First-principles data

| compound | space group | case | functional | remark | highest zone-center phonon frequency [cm⁻¹] |
|---|---|---|---|---|---|
| Ag<sub>2</sub>ZnSiS<sub>3</sub>Se | Cm | at the lattice parameters of Ag<sub>2</sub>CdSiS<sub>3</sub>Se | MACE-MPA-0 (machine-learned potential) | without LO-TO splitting | 416 |
| silicon tetraiodide | I-42m | - | rVV10 | without LO-TO splitting | 360 |
| SrBi<sub>2</sub>SnO<sub>6</sub> | R3 | at a pressure of 4 GPa | r2SCAN | without LO-TO splitting | 613 |
| Rb4Sr4AsPBi2 | I4mm | on the lattice of Cs4Sr4AsPBi2 | HSE06 | without LO-TO splitting | 182 |
| Al<sub>2</sub>SiS | I-42d | uniaxial strain ∥ [100]: +1% | r2SCAN | without LO-TO splitting | 476 |
| Ca<sub>2</sub>GaIO<sub>6</sub> | R3 | - | SevenNet-0 (machine-learned potential) | without LO-TO splitting | 679 |
| V<sub>2</sub>BC | Amm2 | - | PET-MAD-S 1.6 (machine-learned potential) | without LO-TO splitting | 684 |
| Rb<sub>2</sub>SeBr<sub>4</sub>I<sub>2</sub> | C2/m | - | PBEsol | without LO-TO splitting | 213 |
| FrAgCu<sub>2</sub>Se<sub>2</sub> | C2/m | biaxial ε<sub>∥</sub> = +1%, (010) plane | r2SCAN | without LO-TO splitting | 326 |
| Hg3Ag | Cmmm | - | HISS | without LO-TO splitting | 123 |
| KTlS | P3m1 | - | HSE06 | without LO-TO splitting | 212 |
| Al<sub>2</sub>NP | R3m | at the lattice parameters of Ga<sub>2</sub>NP | PBEsol | without LO-TO splitting | 690 |
| Cd6S5Se | C222 | - | r2SCAN | without LO-TO splitting | 285 |
| K<sub>3</sub>CuO<sub>2</sub> | Ibam | - | SevenNet-l3i5 (machine-learned potential) | without LO-TO splitting | 504 |
| NbAg<sub>2</sub> | P6/mmm | at a pressure of 12 GPa | PET-OMAD-S (machine-learned potential) | without LO-TO splitting | 237 |
| Hg2Be4S3Se3 | P3m1 | - | PET-MAD-S 1.6 (machine-learned potential) | without LO-TO splitting | 643 |
| CsRbTl<sub>2</sub>Hg<sub>2</sub>S<sub>4</sub> | P2 | - | r2SCAN+D4 | without LO-TO splitting | 354 |
| ZrIrP | F-43m | - | PET-OMAD-S (machine-learned potential) | without LO-TO splitting | 252 |
| BaPd2Sn2 | C2/m | - | PBEsol | without LO-TO splitting | 185 |
| TiZr2V | F-43m | - | MACE-MPA-0 (machine-learned potential) | without LO-TO splitting | 141 |
| TiNb<sub>2</sub>Si<sub>2</sub>C<sub>5</sub> | P3m1 | - | HSE06 | without LO-TO splitting | 810 |
| Ta2CB | P-6m2 | - | MACE-MPA-0 (machine-learned potential) | without LO-TO splitting | 512 |
| ZrW2Mo5 | I4/mmm | on the lattice of TaW2Mo5 | PET-OMat-S (machine-learned potential) | without LO-TO splitting | 265 |
| SrCuAgGeS<sub>3</sub>Se | P1 | - | HSE06 | without LO-TO splitting | 403 |